DFT results

Ga2Pt3Sn [P21/m, no. 11]
functional: r2SCAN
DOS at EF with SOC: 0.27 per eV per atom

AsLiNiO4 [Imma, no. 74]
functional: r²SCAN+U shifted to the HSE06 gap
long-wavelength limit of the optical refractive index n∞: 1.88
ε∞: 3.55
index of refraction at 589 nm: 1.92
birefringence Δn at long wavelengths: 0.006
Δn at 589 nm: 0.008
Vd: 40

CaInTe2 [P4/mmm]
functional: r²SCAN+rVV10
NN Ca–Te separation: 3.12 Å
NN In–Te separation: 3.12 Å

Au2Cu3Pd4 [C2/m, no. 12]
functional: r2SCAN
formation energy: -0.11 eV/atom

C10H19Cl2N5O2 [P-1, no. 2]
functional: r²SCAN+rVV10
number of electrons in occupied 2p states per N atom: 3.7
occupied N 2p band center relative to the valence band maximum: -5.94 eV
number of electrons in occupied 3p states per Cl atom: 5.7
occupied Cl 3p band center relative to the valence band maximum: -0.53 eV

FePd2Te2 [Ibam, no. 72]
functional: r2SCAN
number of electrons in occupied 3d states per Fe atom: 6.6
Fe 3d-band center vs. EF (occupied states): -3.23 eV
number of electrons in occupied 4d states per Pd atom: 9.3
Pd 4d-band center vs. EF (occupied states): -2.94 eV
number of electrons in occupied 5s states per Te atom: 1.8
Te 5s-band center vs. EF (occupied states): -11.84 eV

Au5Pt4 [I4/mmm, no. 139]
functional: r2SCAN
average net Bader charge per Pt atom: -0.05 e
average net Bader charge per Au atom: 0.04 e

CuGa5Mo2 [P-4m2, no. 115]
functional: r2SCAN
second-order elastic constant C11: 280 GPa
second-order elastic constant C12: 141 GPa
second-order elastic constant C13: 81.6 GPa
second-order elastic constant C33: 278 GPa
second-order elastic constant C44: 96.8 GPa
second-order elastic constant C66: 145 GPa

CaB3O4(OH)3·H2O [P21, no. 4]
functional: r2SCAN
average net Bader charge per Ca atom: 1.68 e
average net Bader charge per H atom: 0.62 e
average net Bader charge per B atom: 2.43 e
average net Bader charge per O atom: -1.51 e

HgNa2O8S2 [C2/c, no. 15]
functional: r2SCAN
E(VB) − E(VB−1): 0.00 eV

Co5IrW2 [Amm2, no. 38]
functional: r2SCAN
total magnetic moment per atom: 0.00 μB/atom

AgMg6Zn5 [Cmmm, no. 65]
functional: r2SCAN
perceptual lightness L*: 93
a* coordinate in CIELAB color space: 5
color parameter b*: 2
CIELAB chroma: 5

Hf6NiP2 [P-62m]
functional: r2SCAN
EFG tensor eigenvalue Vzz for Ni: 6.85 ×10²¹ V/m²
Ni-site field-gradient asymmetry parameter: 0.00
absolute value of the nuclear quadrupole coupling constant of nickel: 26.8 MHz
highest-frequency Ni NQR line: 13.4 MHz
EFG tensor eigenvalue Vzz for P: -0.69 ×10²¹ V/m²
P-site field-gradient asymmetry parameter: 0.00

Ca2PdCu [Fm-3m]
functional: r2SCAN
Im ε_inter at ħω = 0.5 eV: 6.1
Im ε_inter at ħω = 0.75 eV: 10
Im ε_inter at ħω = 1 eV: 14
Im ε_inter at ħω = 1.25 eV: 28
Im ε_inter at ħω = 1.5 eV: 28
Im ε_inter at ħω = 2 eV: 7.0

BrMnO2Sr [Cmcm, no. 63]
functional: r2SCAN
average spin moment per Mn atom including induced moments: 3.94 μ_B

Ca2CrMnN4 [Pmmn, no. 59]
functional: r2SCAN
largest spin magnetic moment in an atom-centered sphere: 3.37 μ_B

GeHf [Pnma, no. 62]
functional: r2SCAN
Re(ε) at 633 nm: 2.4
ε2 at 633 nm: 20

CuMnPt2 [I4/mmm, no. 139]
functional: r2SCAN
Mn spin moment magnitude (with SOC): 3.94 μ_B

Sn6Ta6Y [P6/mmm, no. 191]
functional: r2SCAN
second-order elastic constant C11: 275 GPa
second-order elastic constant C12: 89.2 GPa
second-order elastic constant C13: 64.4 GPa
second-order elastic constant C33: 260 GPa
second-order elastic constant C44: 79.7 GPa

Cu3O14P4 [P-1, no. 2]
functional: r2SCAN
cell volume per atom: 10.8 Å³/atom

arsenopyrite-type rhodium diphosphide
functional: HSE06
calculated bandgap energy: 0.82 eV
experiment: optical gap 1.0 eV (300 K, direct, approximate)

Zr3Fe2Ir [P4/mmm]
functional: r2SCAN
plasma energy ħω_p: 4.06 eV
r.m.s. Fermi speed: 4.27 ×10⁵ m/s
ρλ: 14.7 ×10⁻¹⁶ Ω m²
lowest free-carrier plasma energy: 3.90 eV
largest principal value of ωp: 4.14 eV
ρλ along the most favorable axis: 13.6 ×10⁻¹⁶ Ω m²

Bi2LaNbRh2 [Pmn21, no. 31]
functional: r2SCAN
number of electrons in occupied 4d states per Rh atom: 8.4
occupied Rh 4d band center relative to the valence band maximum: -2.55 eV
number of electrons in occupied 6s states per Bi atom: 1.6
occupied Bi 6s band center relative to the valence band maximum: -11.12 eV
number of electrons in occupied 6p states per Bi atom: 3.5
occupied Bi 6p band center relative to the valence band maximum: -2.89 eV

H2LaPtSn [P63/mmc, no. 194]
functional: r2SCAN
EFG tensor eigenvalue Vzz for H: 0.77 ×10²¹ V/m²
H-site field-gradient asymmetry parameter: 0.00
absolute value of the nuclear quadrupole coupling constant of hydrogen: 0.053 MHz
highest-frequency H NQR line: 0.040 MHz